We ran r²SCAN+rVV10 with HSE06 band edges on rhombohedral MoS2(0001)/orthorhombic SiS2(100) and found that its barrier height for holes going from the film to the substrate is 1.26 eV and its barrier height for electrons going from the substrate to the film is -1.21 eV.
We ran r²SCAN+rVV10 with HSE06 band edges on trigonal SrZn2As2(10-11)/orthorhombic CsPbBr3(010) and found that its barrier height for holes going from the film to the substrate is 1.15 eV and its barrier height for electrons going from the substrate to the film is 0.575 eV.
When monoclinic Al2O3(100) covered by fcc Cu(100) is calculated with r²SCAN+rVV10 with HSE06 band edges (remark: this method failed a lab check: a barrier's change between two metals on one substrate), the n-type barrier height is 2.55 eV and the p-type barrier height is 4.08 eV. Experiment gives Cu on Al2O3 (amorphous) a Schottky barrier for electrons of 3.6 eV (ALD film on (100) Si, not crystallized, internal photoemission).
When R-3m Bi2Se3(0001) on F-43m ZnSe(111)A is calculated with r²SCAN+rVV10 with HSE06 band edges, the barrier height for holes going from the film to the substrate is -0.707 eV and the barrier height for electrons going from the substrate to the film is -2.83 eV.
When the tetragonal Sn(101)/cubic LaNi2(110) interface is calculated with r²SCAN+rVV10, the work of separation (WoS) is 2.39 J/m2, the shortest interatomic distance across the interface is 2.52 Å and the V_CPD is 1.71 eV.
When the rhombohedral Pt3Te4(0001)/cubic CoGa(111) interface is calculated with r²SCAN+rVV10, the work of separation (WoS) is 2.31 J/m2, the shortest interatomic distance across the interface is 2.65 Å and the V_CPD is 0.258 eV.
When the hcp Os(0001)/rock-salt LiH(100) interface, fit 2 is calculated with r²SCAN+rVV10 (remark: this method failed a lab check: work of separation), the work of separation (WoS) is 1.81 J/m2.
We ran r²SCAN+rVV10 on the cubic ScN(100)/cubic CsHgF3(100) interface and found that its work of separation (WoS) is 2.09 J/m2, its shortest interatomic distance across the interface is 2.22 Å and its interfacial dipole energy is -0.569 eV.
We ran r²SCAN+rVV10 on the cubic TiN(100)/trirutile MgSb2O6(001) interface and found that its shortest interatomic distance across the interface is 1.71 Å and its interfacial dipole energy is -2.18 eV.
We ran r²SCAN+rVV10 with HSE06 band edges on monolayer GeS supported on HfTe2 (remark: this method failed a lab check: a barrier's change between two contacts, against spectra) and found that its n-type barrier height is 1.68 eV and its p-type barrier height is 0.716 eV.
We ran r²SCAN+rVV10 with HSE06 band edges on GaS/MoSe2 bilayer (remark: this method failed a lab check: barrier for holes) and found that its barrier height for holes going from the bottom layer to the top layer is 1.20 eV.
When the hexagonal Nb2AlC(0001)/cubic Cs2PbCl6(111) interface is calculated with r²SCAN+rVV10, the shortest interatomic distance across the interface is 2.51 Å and the interfacial dipole energy is -0.134 eV.